Simulation summary

rhombohedral NiPdPt2 in #160
functional: r2SCAN meta-GGA
heat of formation: -0.1 eV/atom

ZrRh in Cmcm
functional: r2SCAN meta-GGA
ρλ along the worst axis: 18.5 ×10⁻¹⁶ Ω m²

SrAu3In4 in P4/mmm
functional: r2SCAN meta-GGA
shear modulus μ: 22.5 GPa
E: 61.0 GPa
Poisson ratio: 0.35
volumetric mass density: 9.68 g/cm³
K: 69.6 GPa
universal anisotropy factor A_U: 0.16

Sr2MgGa2 in C2/m
functional: r2SCAN meta-GGA
elastic stiffness constant C11: 36.6 GPa
elastic stiffness constant C12: 29.5 GPa
elastic stiffness constant C13: 24.6 GPa
elastic stiffness constant C22: 66.1 GPa
elastic stiffness constant C23: 14.1 GPa
elastic stiffness constant C33: 68.1 GPa

monoclinic Li3CeBi2Se6 in #12
functional: r2SCAN meta-GGA
Se 4p PDOS per atom integrated over occupied states: 4.8
occupied Se 4p band centre relative to the VBM: -2.85 eV

tetragonal Cr2MnB2 in #127
functional: r2SCAN meta-GGA
total magnetic moment per atom: 0.0 μ_B/atom

BaMgPtGe2 in I-4m2
functional: r2SCAN meta-GGA
Bader partial charge averaged over Ba sites: 1.24 e
Bader partial charge averaged over Mg sites: 1.56 e
Bader partial charge averaged over Pt sites: -1.19 e
Bader partial charge averaged over Ge sites: -0.80 e

monoclinic Li2CoSnS4 in #7
functional: r2SCAN meta-GGA
K/G: 2.21
longitudinal sound velocity: 4.64 km/s
shear sound velocity: 2.47 km/s
v_m: 2.76 km/s
Debye characteristic temperature: 296 K
minimum lattice thermal conductivity κ_min: 0.70 W/m·K

orthorhombic PrOs2B2 in #70
functional: r2SCAN meta-GGA
interband part of Im ε(ω) at a photon energy of 0.5 eV: 39
interband part of Im ε(ω) at a photon energy of 0.75 eV: 23
interband part of Im ε(ω) at a photon energy of 1 eV: 21
interband part of Im ε(ω) at a photon energy of 1.25 eV: 19
interband part of Im ε(ω) at a photon energy of 1.5 eV: 21
interband part of Im ε(ω) at a photon energy of 2 eV: 23

orthorhombic Sm2GaSbO7 in #74
functional: r2SCAN meta-GGA
electron DOS effective mass: 0.37 m₀
electron effective density of states (Nc) at 300 K: 5.6e+18 cm^-3
gap to the next-higher conduction band: 1.41 eV
hole mass: 3.0 m₀
valence-band density-of-states effective mass: 4.7 m₀
effective DOS N_v (T = 300 K): 2.6e+20 cm^-3

inverse perovskite La3SnN
functional: r²SCAN+rVV10
Drude plasma energy ħΩ_p: 4.13 eV
√⟨v_F²⟩: 5.28 ×10⁵ m/s
figure of merit ρ_0λ: 15.2 ×10⁻¹⁶ Ω m²

monoclinic Ag2BrClF in #12
functional: r²SCAN+rVV10
average Bader volume per Ag atom: 17.5 Å^3
average Bader volume per Br atom: 30.3 Å^3
average Bader volume per Cl atom: 28.3 Å^3
average Bader volume per F atom: 13.2 Å^3

monoclinic Ag3SnSb in #11
functional: r2SCAN meta-GGA
interband part of Im ε(ω) at a photon energy of 0.5 eV: 98
interband part of Im ε(ω) at a photon energy of 0.75 eV: 65
interband part of Im ε(ω) at a photon energy of 1 eV: 48
interband part of Im ε(ω) at a photon energy of 1.25 eV: 39
interband part of Im ε(ω) at a photon energy of 1.5 eV: 29
interband part of Im ε(ω) at a photon energy of 2 eV: 18

monoclinic KUBr5 in #15
functional: r²SCAN+U
d_NN(U–Br): 2.72 angstrom
d_NN(K–Br): 3.32 angstrom

CaFeO2I in C2/m
functional: r²SCAN+U
average Bader volume per Ca atom: 13.8 Å^3
average Bader volume per Fe atom: 8.9 Å^3
average Bader volume per O atom: 14.7 Å^3
average Bader volume per I atom: 53.1 Å^3

orthorhombic Gd2GaSbO7 in #74
functional: r²SCAN shifted to the HSE06 gap
n (E ∥ a, λ = 589 nm): 2.05
refractive index for 589 nm light polarised parallel to the b-axis: 2.02
index of refraction for c-polarized light (589 nm): 2.03